First-principles data

We ran GGA-PBEsol on wurtzite Al0.75Sc0.25N with Si on 6.25% of the cation sites and compensating vacancies on 2.08% of the cation sites ((0001) film at +3% biaxial strain, one quasi-random Al32Sc12Si3N48 cell, uniform polarization reversal through the layered hexagonal structure) (remark: not checked against measurements) and found that its barrier height for polarization switching is 86.7 meV per formula unit, its reaction energy of polarization switching, E$_{final}$ − E$_{initial}$, without dopant rearrangement is 1.2 meV per formula unit and its P$_s$ = ΔP/2 along the c axis is 94.8 μC cm⁻². We ran GGA-PBEsol on Pca2₁ HfO$_2$ with 12.5% Tm on cation sites, compensated by vacancies on 3.12% of O sites (no applied stress, one quasirandom Hf$_{28}$Tm$_4$O$_{62}$ supercell, lowest-energy route found for polarity inversion of 32 f.u., path unconstrained) (remark: not checked against measurements) and found that its barrier height for polarization switching is 32.4 meV per formula unit. When polar orthorhombic (Pca21) HfO2 with Mg on 6.25% of the cation sites and compensating vacancies on 3.12% of the O sites ((111) film at +2% biaxial strain, one quasi-random Hf30Mg2O62 cell, uniform polarization reversal with oxygen crossing the cation planes, through Pbcm) is calculated with LDA (remark: not checked against measurements), the barrier height for polarization switching is 181.7 meV per formula unit, the reaction energy of polarization switching, E$_{final}$ − E$_{initial}$, without dopant rearrangement is 25.2 meV per formula unit and the P$_s$ = ΔP/2 along the c axis is 71.8 μC cm⁻². When Pca2₁ Hf$_{0.75}$Zr$_{0.25}$O$_2$ with 6.25% Sr on cation sites, compensated by vacancies on 3.12% of O sites (no applied stress, one quasirandom Hf$_{23}$Zr$_7$Sr$_2$O$_{62}$ supercell, lowest-energy route found for polarity inversion of 32 f.u., path unconstrained) is calculated with HSE06 on r²SCAN+rVV10 geometries (remark: not checked against measurements), the barrier height for polarization switching is 32.8 meV per formula unit. We ran r²SCAN+rVV10 on wurtzite AlN with Zn on 16.7% of the cation sites and Zr on 16.7% of the cation sites ((0001) film at +3% biaxial strain, one quasi-random Al32Zn8Zr8N48 cell, lowest unconstrained path found for polarization reversal in 48 formula units) (remark: not checked against measurements) and found that its barrier height for polarization switching is 57.4 meV per formula unit. We ran HSE06 on r²SCAN+rVV10 geometries on Pca2₁ ZrO$_2$ with 6.25% La on cation sites, compensated by vacancies on 1.56% of O sites ((001) film, +2% biaxial strain, Zr$_{30}$La$_2$O$_{63}$ SQS cell, homogeneous polarization switching via the tetragonal phase) (remark: not checked against measurements) and found that its barrier height for polarization switching is 27.8 meV per formula unit. When wz-AlN:Sr,Hf with 12.5% Sr and 12.5% Hf as percentages of all cation sites (σ = 0, Al$_{36}$Sr$_6$Hf$_6$N$_{48}$ SQS (one configuration), homogeneous P reversal, wurtzite → h-BN-like → inverted wurtzite) is calculated with r²SCAN+rVV10 (remark: not checked against measurements), the barrier height for polarization switching is 237.5 meV per formula unit, the reaction energy of polarization switching, E$_{final}$ − E$_{initial}$, without dopant rearrangement is -15.2 meV per formula unit and the P$_s$ = ΔP/2 along the c axis is 118.2 μC cm⁻². When polar orthorhombic (Pca21) Hf$_{0.5}$Zr$_{0.5}$O$_2$ with La on 6.25% of the cation sites and Ta on 6.25% of the cation sites ((001) layer under equibiaxial strain of +2%, one Hf$_{14}$Zr$_{14}$La$_2$Ta$_2$O$_{64}$ special quasi-random cell, domain-wall-free switching through Pbcm with oxygen displaced across the cation layers) is calculated with GGA-PBEsol (remark: not checked against measurements), the barrier height for polarization switching is 153.2 meV per formula unit, the reaction energy of polarization switching, E$_{final}$ − E$_{initial}$, without dopant rearrangement is 0.2 meV per formula unit and the P$_s$ = ΔP/2 along the c axis is 71.9 μC cm⁻². We ran r²SCAN on polar orthorhombic (Pca21) HfO2 with Sc on 6.25% of the cation sites and compensating vacancies on 1.56% of the O sites ((111) film at +2% biaxial strain, one quasi-random Hf30Sc2O63 cell, uniform polarization reversal with the polar and spacer layers swapping roles) (remark: not checked against measurements; another path to the same state is lower) and found that its barrier height for polarization switching is 51.0 meV per formula unit. We ran r²SCAN+rVV10 on Pca2₁ HfO$_2$ with 12.5% La on cation sites and compensating vacancies on 3.12% of O sites, dopants filling adjacent cation planes perpendicular to the b axis in turn (σ = 0, Hf$_{28}$La$_4$O$_{62}$ cell, lowest unconstrained +P → −P path found for 32 f.u.) (remark: not checked against measurements) and found that its barrier height for polarization switching is 53.3 meV per formula unit. When non-centrosymmetric orthorhombic Pca21 HfO$_2$ with Se on 3.12% of the anion positions (stress-free Hf$_{32}$O$_{62}$Se$_2$ supercell, uniform ferroelectric switching through the tetragonal phase) is calculated with HSE06 on r²SCAN+rVV10 geometries (remark: not checked against measurements; the tetragonal structure is distorted), the barrier height for polarization switching is 91.0 meV per formula unit. We ran GGA-PBEsol on polar orthorhombic (Pca21) Hf0.5Zr0.5O2 with Mg on 6.25% of the cation sites and compensating vacancies on 3.12% of the O sites ((001) film at +2% biaxial strain, one quasi-random Hf15Zr15Mg2O62 cell, lowest unconstrained path found for polarization reversal in 32 formula units) (remark: not checked against measurements) and found that its barrier height for polarization switching is 19.8 meV per formula unit. We ran r²SCAN+rVV10 on Pca2₁ HfO$_2$ with 6.25% Y on cation sites, compensated by vacancies on 1.56% of O sites ((001) layer under equibiaxial strain of -1%, one Hf$_{30}$Y$_2$O$_{63}$ special quasi-random cell, domain-wall-free switching through Pbcm with oxygen displaced across the cation layers) (remark: not checked against measurements) and found that its barrier height for polarization switching is 163.5 meV per formula unit, its reaction energy of polarization switching, E$_{final}$ − E$_{initial}$, without dopant rearrangement is 2.9 meV per formula unit and its P$_s$ = ΔP/2 along the c axis is 67.0 μC cm⁻². We ran GGA-PBEsol on polar orthorhombic (Pca21) HfO2 with Ba on 6.25% of the cation sites and Nb on 12.5% of the cation sites (stress-free, one quasi-random Hf26Nb4Ba2O64 cell, uniform polarization reversal through the tetragonal structure) (remark: not checked against measurements) and found that its barrier height for polarization switching is 45.9 meV per formula unit, its reaction energy of polarization switching, E$_{final}$ − E$_{initial}$, without dopant rearrangement is -20.5 meV per formula unit and its P$_s$ = ΔP/2 along the c axis is 53.7 μC cm⁻². We ran LDA on polar orthorhombic (Pca21) Hf$_{0.5}$Zr$_{0.5}$O$_2$ with Sr on 6.25% of the cation sites and Ta on 12.5% of the cation sites (fully relaxed, one Hf$_{13}$Zr$_{13}$Ta$_4$Sr$_2$O$_{64}$ SQS, uniform shift-across (SA) switching path through Pbcm, O passing through the cation planes) (remark: not checked against measurements) and found that its barrier height for polarization switching is 139.7 meV per formula unit, its reaction energy of polarization switching, E$_{final}$ − E$_{initial}$, without dopant rearrangement is -1.2 meV per formula unit and its P$_s$ = ΔP/2 along the c axis is 72.1 μC cm⁻². When Pca2₁ Hf$_{0.5}$Zr$_{0.5}$O$_2$ with 3.12% Sr on cation sites, compensated by vacancies on 1.56% of O sites ((111) film, biaxial strain ε = 0%, one Zr$_{16}$Hf$_{15}$SrO$_{63}$ quasirandom cell, lowest-lying unconstrained +P to −P path found, 32 f.u.) is calculated with GGA-PBEsol (remark: not checked against measurements), the barrier height for polarization switching is 44.2 meV per formula unit.